First-principles data

We ran r2SCAN meta-GGA on the (100) surface of LaCu2P2 (space group I4/mmm) (5.8 Å film) and found that its mean nearest-neighbour (NN) spacing is 2.409 angstrom, its film thickness t from the outermost nuclear positions is 4.123 angstrom and its minimum interatomic distance is 2.207 angstrom.
We ran r2SCAN meta-GGA on the (010) face of orthorhombic Y₃RhPd₂InSn₂ (space group Amm2, #38) (slab thickness = 6.6 Å) and found that its mean nearest-neighbour (NN) spacing is 2.836 angstrom, its film thickness t from the outermost nuclear positions is 5.003 angstrom and its minimum interatomic distance is 2.745 angstrom.
When a 2D form of rhombohedral barium lead iodide (BaPbI) (space group R3̄m, #166) (2L) is calculated with r2SCAN+D3(BJ), the mean nearest-neighbour (NN) spacing is 3.319 angstrom, the out-of-plane distance between the outermost atoms is 21.62 angstrom and the average spacing between neighboring layers is 12.43 angstrom.
When the (001) face of orthorhombic SrMg₂Pt intermetallic (space group Cmcm, #63) (slab thickness = 8.1 Å) is calculated with r2SCAN meta-GGA, the mean nearest-neighbour (NN) spacing is 2.808 angstrom, the film thickness t from the outermost nuclear positions is 6.955 angstrom and the minimum interatomic distance is 2.679 angstrom.
We ran r2SCAN meta-GGA on the (001) face of cubic ZrBi intermetallic (space group P2₁3, #198) (slab thickness = 5.8 Å) and found that its mean nearest-neighbour (NN) spacing is 3.036 angstrom, its film thickness t from the outermost nuclear positions is 4.045 angstrom and its minimum interatomic distance is 3.036 angstrom.
When the (100) face of tetragonal HfVGa intermetallic (space group P4/nmm, #129) (slab thickness = 5.5 Å) is calculated with r2SCAN meta-GGA, the mean nearest-neighbour (NN) spacing is 2.578 angstrom, the film thickness t from the outermost nuclear positions is 3.789 angstrom and the minimum interatomic distance is 2.434 angstrom.
When the (010) face of orthorhombic ordered W₀.₅Mo₀.₅ (space group Cmme, #67) (slab thickness = 8.9 Å) is calculated with r2SCAN meta-GGA, the mean nearest-neighbour (NN) spacing is 2.672 angstrom, the film thickness t from the outermost nuclear positions is 6.582 angstrom and the minimum interatomic distance is 2.663 angstrom.
When a (110) slab of MgTiCuIn intermetallic (~11 Å thick, outermost In replaced by Al) is calculated with DFT (PBEsol), the mean nearest-neighbour (NN) spacing is 2.650 angstrom, the out-of-plane distance between the outermost atoms is 8.945 angstrom and the substituent–host NN distance in the slab is 2.835 angstrom.